{"formula": "Bi₂In₂S₅O", "sg": "P1", "case": "-1.5% biaxial strain in the (010) plane", "xc": "PBEsol", "remark": "without LO-TO splitting", "top optical phonon [cm-1]": 467}
{"formula": "Pb₇Se₄Te₃", "sg": "R3m", "xc": "MACE-MPA-0 (machine-learned potential)", "remark": "without LO-TO splitting", "top optical phonon [cm-1]": 168}